When Pd3Au3In2 [Pmmm] is calculated with r2SCAN meta-GGA, the longest distance from Pd to its first shell of neighbours is 2.926 Å.
We ran r2SCAN meta-GGA on SrPd2In [Pmma] (-2% biaxial strain in the (001) plane) and found that its longest distance from Pd to its first shell of neighbours is 3.397 Å and its strain normal to the (001) plane is 1.602 %.
When Pd3Se7TaTe [Pm] ([001] axis strained uniaxially by +1.2%) is calculated with r2SCAN+D3(BJ) (remark: doubtful), the longest distance from Pd to its first shell of neighbours is 3.205 Å.
When Ge2Pd2PtSiTi3 [Amm2] ([001] axis strained uniaxially by +3%) is calculated with r2SCAN meta-GGA, the longest distance from Pd to its first shell of neighbours is 2.528 Å and the mean transverse strain is -1.026 %.
When RuPd5 [C2/m] (+0.8% uniaxial strain along [100]) is calculated with r2SCAN meta-GGA, the longest distance from Pd to its first shell of neighbours is 2.795 Å and the mean transverse strain is -0.265 %.
When palladium diselenide (PdSe2) [P2_1/c] (-3% biaxial strain parallel to (010)) is calculated with rVV10, the longest distance from Pd to its first shell of neighbours is 2.533 Å and the strain normal to the (010) plane is 1.623 %.
When BaPd2S4 [P2_1/m] (-0.8% biaxial strain parallel to (001)) is calculated with r2SCAN meta-GGA, the longest distance from Pd to its first shell of neighbours is 2.347 Å and the strain normal to the (001) plane is 0.957 %.
When Nb2PdS6 [C2/m] ([010] axis strained uniaxially by -2%) is calculated with r2SCAN+D3(BJ), the longest distance from Pd to its first shell of neighbours is 2.340 Å and the mean transverse strain is 0.401 %.
When PdSn4 [Ccce] ([100] axis strained uniaxially by +3%) is calculated with r2SCAN meta-GGA, the longest distance from Pd to its first shell of neighbours is 2.823 Å and the mean transverse strain is -0.957 %.
We ran r2SCAN+rVV10 on HfPd2Se6 [C2/m] (-2% biaxial strain parallel to (010)) and found that its longest distance from Pd to its first shell of neighbours is 2.547 Å and its strain normal to the (010) plane is 0.815 %.
We ran GGA-PBEsol on Fe2Ni5Pd4Pt [Pm] (+2.25% biaxial strain parallel to (001)) and found that its longest distance from Pd to its first shell of neighbours is 2.800 Å and its strain normal to the (001) plane is -1.925 %.
When C22H18Cl2N2Pd [P-1] (at 4 GPa) is calculated with r2SCAN+D3(BJ), the longest distance from Pd to its first shell of neighbours is 2.004 Å and the change in volume is -15.44 %.
When Pd3Si4 [C2/m] (+2% biaxial strain parallel to (100)) is calculated with r2SCAN meta-GGA, the longest distance from Pd to its first shell of neighbours is 2.748 Å and the strain normal to the (100) plane is -2.099 %.
We ran HSE06+D3 on C6H12N2PdS4 [P-1] and found that its longest distance from Pd to its first shell of neighbours is 2.329 Å.
When AlPd2Pt [Fmmm] ([100] axis strained uniaxially by +2%) is calculated with r2SCAN meta-GGA, the longest distance from Pd to its first shell of neighbours is 3.034 Å and the mean transverse strain is -0.915 %.
When Ge2Pd5Sr [Immm] (at 12 GPa) is calculated with r2SCAN meta-GGA, the longest distance from Pd to its first shell of neighbours is 2.878 Å and the change in volume is -8.191 %.